Calculated properties

InGaZnO4 (amorphous, quench rate = 270 K/ps), Zn atom (bonded to 3 O; to 4 O without the defect; 1.65 Å from the defect) at an O vacancy (charge 0; the missing O was bonded to 2 In and 2 Zn; nearest metals Zn at 1.7 Å, In at 1.9 Å, In at 2.1 Å, Zn at 2.6 Å and Zn at 3.2 Å) by r2SCAN (remark: not checked against measurements; a learned potential made the glass; with the core hole its sign may differ) → initial-state Zn 1s core-level shift (CLS) from the mean Zn binding energy in the defect-free film 0.99 eV, initial-state contribution to the Zn 1s binding energy shift, referenced to the same atom with no defect present 0.89 eV